According to r2SCAN+rVV10, quasi-harmonic to first order, cubic NiSeS (F-43m, No. 216) has a direction-averaged linear CTE at 300 K (r2SCAN+rVV10) of 4.5 ppm/°C, a r2SCAN average linear TEC in the range 300–1000 K of 4.5 ppm/°C, a mode-averaged Grüneisen parameter at 300 K calculated with the r²SCAN functional of 0.37 and a r2SCAN thermal pressure coefficient at 300 K of 0.76 MPa/K.